When the aqueous cleavage of the Sn-O bond of Sn(CH3)(OH)2-OSn(OH)2CH3 (a cluster model of a tin-oxo resist) by oxalic acid (3 further explicit waters, etchant at 1 mol/L, a path on which the metal first binds the new group) is calculated with r²SCAN-D4/SMD//B3LYP-D4 (remark: this method missed its lab check; includes the metal's uptake of water; the metal may hold too few waters; forms with a further bridge, which can be much lower, were left out), the Gibbs energy of the fourth transition state relative to the separated reactants (Sn-O breaks, 25 °C) is -43.5 kJ/mol and the Gibbs energy of the product complex relative to the separated reactants (25 °C) is -58.6 kJ/mol.
We ran transition-state theory on optB88-vdW//r²SCAN+rVV10 on bis(tert-butylimido)bis(dimethylamido)molybdenum adsorbed on a full inhibitor layer of 3-hexyne (bound by hexyne → C6H9* + ½ H2; 2.8 per nm²), less one molecule per cell, on pristine TiN(100) (slab cell with a surface area of 1.78 nm²) (remark: not checked against measurements; with estimated vibrations) and found that its Arrhenius activation energy of molecular desorption (250 °C) is 1.20 eV, its log10 of the rate constant of molecular desorption in s⁻¹ (150 °C) is 5.3, its log10 of the rate constant of molecular desorption in s⁻¹ (250 °C) is 8.1 and its log10 of the rate constant of molecular desorption in s⁻¹ (350 °C) is 10.0.
We ran optB88-vdW//rev-vdW-DF2 on the reaction Ru(CO)5(g) + 5 O3(g) → Ru(s) + 5 CO2(g) + 5 O2(g) (remark: this method missed its lab check, putting depositions too far uphill) and found that its electronic reaction energy is -19.22 eV, its reaction free energy with each gas at 1 bar (200 °C) is -21.33 eV, its reaction free energy with each gas at 1 bar (300 °C) is -21.80 eV and its reaction free energy with each gas at 1 bar (400 °C) is -22.25 eV.
When the H–C complex (H_i–C_N) in beta-trisilicon tetranitride in P63/m (charge -1, spin 1/2, on the N site with 3 Si at a mean 1.74 Å, about Cs symmetry, nucleus: C with 1 H at 1.11 Å and 3 Si at 1.82 Å, part of the defect, 3.66 Å from the atom with the most spin) is calculated with r²SCAN on HSE06 geometries (remark: this charge is never the stable one), the net spin on the atom (in its Voronoi cell) is 0.017 electrons.
We ran one-shot HSE06 on r²SCAN+rVV10 orbitals and geometries on an unsupported 8-cation-layer Hf0.5Zr0.5O2 (-101) slab cleaved from the monoclinic P21/c phase (clean surfaces, Hf and Zr occupying alternate lattice planes) (remark: not checked against measurements) and found that its surface energy (mean of both faces) is 1.4 J/m2 and its energy relative to the bulk monoclinic (P21/c) phase is 386.6 meV per cation.
We ran scalar-relativistic Hartree-Fock on an isolated pair of neutral S and W atoms (lowest electronic state found, relative to the separate atoms) (remark: not checked against measurements; lacks spin-orbit coupling, which matters here) and found that its interaction energy (1.5 Å apart) is 13.13 eV, its interaction energy (1.6 Å apart) is 7.306 eV, its interaction energy (1.8 Å apart) is 0.949 eV and its interaction energy (2 Å apart) is -1.384 eV.
When a C atom (in C6H17HfN2O; bonded to 2 H, N and C; one of 2 alike) of the adsorbed product of the step O-Hf(NEtMe)3* + H2O → O-Hf(NEtMe)2(OH)* + HNEtMe (earlier: Hf(NEtMe)4 binds at O-H and loses NEtMe as HNEtMe) on surface-hydroxylated (0001) α-Al2O3 (areal density of bridging OH = 15.3 nm⁻²) (θ = 0.73 nm⁻²) is calculated with PBEsol ΔSCF on r²SCAN+rVV10 geometries (remark: not checked against measurements; the product may have lower forms), the core-level C 1s binding-energy shift (relative to C bonded to 2 H, N and C in gaseous Hf(NEtMe)4) is -1.32 eV.
When the reaction O-H* + HfCp(NMe2)3 → O-Hf(C5H5)(NMe2)2* + HNMe2 (HfCp(NMe2)3 = (cyclopentadienyl)tris(dimethylamido)hafnium) at a full inhibitor layer of ethanol (bound by EtOH + OH* → C2H5O* + H2O; 5.9 per nm²), less one molecule per cell, on non-crystalline HfO2 with 6.7 surface OH groups per square nanometer (lateral cell area 1.19 nm², under 10 Pa of gas) is calculated with transition-state theory on ωB97M-V//r²SCAN+rVV10 (remark: not checked against measurements; one patch of a glass that a learned potential made; with estimated vibrations), the Arrhenius activation energy of the reaction from the adsorbed state (250 °C) is 2.07 eV, the log10 of the rate constant of the reaction from the adsorbed state in s⁻¹ (250 °C) is -11.9 and the log10 of the reaction probability per collision (250 °C) is -23.2.